Calculated properties

With r2SCAN+U, we obtain for the Lu$_{2}$BiGa$_{3}$Mo$_{2}$O$_{12}$ (001) surface in I4$_{1}$/acd a surface energy of 1.36 J/m2.
Calculations on Rh$_{3}$B$_{2}$ in R$\bar{3}$c with r2SCAN meta-GGA yield a volume of 11.4 Å³/atom.
With r2SCAN+rVV10, we obtain for Cd$_{2}$(BF$_{4}$)As in I$\bar{4}$2d a net magnetic moment of 0.00 μB/atom.
Calculations on MgZn2-type TmTc₂ with r2SCAN meta-GGA yield a density of 11.32 g/cm³ and a states at Fermi level of 1.11 per eV per atom.